{"compound": "orthorhombic germanium monoselenide", "system": "point defect Mg_Ge, chemical potentials referenced to the elemental phases", "method": "r²SCAN+rVV10 with HSE06 band edges", "remark": "not checked against measurements", "formation energy with Fermi level in mid gap [eV]": -1.61, "most stable charge with Fermi level in mid gap [e]": 0.00}